Calculated properties

[r2SCAN meta-GGA] CmP5 [P21/m]: Bader basin volume averaged over Cm sites = 20.7 Å^3, mean Bader basin volume V_Bader of P = 21.0 Å^3
[r²SCAN+U] CoP2O7 [P-1]: electron DOS mass m_de = 9.0 mₑ, effective density of states in the conduction band at 300 K = 6.8e+20 cm⁻³, energy separation to the next conduction band of the same spin = 0.08 eV, m_h* = 8.1 mₑ, hole density-of-states effective mass = 7.4 mₑ, valence band effective density of states N_v at 300 K = 5.1e+20 cm⁻³
[r2SCAN meta-GGA] CsLiSeO3·2H2O [Cm]: Cs-site V_zz = 10.1 ×10²¹ V/m², quadrupole asymmetry parameter for cesium = 0.28, magnitude of the Cs quadrupole coupling constant = 0.835 MHz, maximum cesium nuclear quadrupole resonance (NQR) frequency = 0.178 MHz, Li-site V_zz = 0.072 ×10²¹ V/m², quadrupole asymmetry parameter for lithium = 0.28
[r2SCAN meta-GGA] HfMoFe4 [F-43m]: Hf 5d projected DOS at the Fermi level (states/eV per Hf atom) = 0.56, Mo 4d projected DOS at the Fermi level (states/eV per Mo atom) = 1.71, Fe 3d projected DOS at the Fermi level (states/eV per Fe atom) = 0.52
[r²SCAN+rVV10] Ca2ScHfBi4 [P2/m]: imaginary part of the interband dielectric function at 3 eV = 10, imaginary part of the interband dielectric function at 5 eV = 8.3
[r²SCAN+rVV10] Rb3Y2ThS6 [C2/m]: R(450 nm) = 15 %, R(550 nm) = 13 %, R(633 nm) = 10 %, R(650 nm) = 9 %
[HSE06 hybrid DFT] C14H12Cl2CuN4S2 [P21]: largest absolute integrated magnetization in any Cu atomic sphere = 0.66 μ_B
[r2SCAN meta-GGA] Li4NCl [R-3m]: electron effective mass in the ab plane = 0.50 mₑ, effective mass of electrons along the crystallographic c axis = 0.37 mₑ
[r²SCAN+U] Li2CrO2F [P-3m1]: m_e* = 4.40 mₑ
[r²SCAN+rVV10] SbS2 [C2/m]: shear modulus μ = 21.2 GPa, tensile modulus = 52.7 GPa, lateral contraction ratio ν = 0.24, calculated density = 4.42 g/cm^3, incompressibility K = 32.3 GPa, universal elastic anisotropy (A_U) = 0.78
[r²SCAN shifted to the HSE06 gap] MgZn2O3 [Cc]: lowest photon energy with direct absorption coefficient α_dir ≥ 1 μm⁻¹ = 3.28 eV, calculated onset–gap separation (E_onset − E_gap) = 0.03 eV, lowest photon energy with direct absorption coefficient α_dir ≥ 10 μm⁻¹ = 3.97 eV, direct-transition absorption coefficient α(589 nm) = 0.00 per μm, maximum theoretical PV efficiency for a 0.5-micrometer-thick absorber (direct absorption only) = 2.4 %
[r2SCAN meta-GGA] Ti4GaAlO2 [P-6m2]: free-carrier plasma frequency = 2.77 eV, √⟨v_F²⟩ = 2.46 ×10⁵ m/s, resistivity–mean free path product (ρλ) = 17.1 ×10⁻¹⁶ Ω m², minimum plasma energy ħω_p = 2.01 eV, largest intraband plasma frequency = 3.08 eV, resistivity × MFP along the best axis = 13.4 ×10⁻¹⁶ Ω m²
[r2SCAN meta-GGA] Gd3AlO [Pm-3m]: maximum sphere-projected spin moment = 7.02 μ_B
[r2SCAN meta-GGA] TiTa4Nb [P-3m1]: mean Bader basin volume V_Bader of Ti = 11.2 Å^3, mean Bader basin volume V_Bader of Ta = 19.5 Å^3, mean Bader basin volume V_Bader of Nb = 17.9 Å^3
[r2SCAN meta-GGA] CeRu4As12 [Im-3] (remark: metallic, and in good metals electrons carry most of the heat): Pugh's ductility index (B/G) = 1.54, longitudinal sound velocity = 5.76 km/s, speed of sound (transverse waves) = 3.40 km/s, Debye sound velocity v_D = 3.76 km/s, T_Debye = 426 K, minimum lattice thermal conductivity κ_min = 1.0 W/m-K
[r2SCAN meta-GGA] Gd2Pt3InGa4 [Cmc21]: ΔH_f = -0.95 eV per atom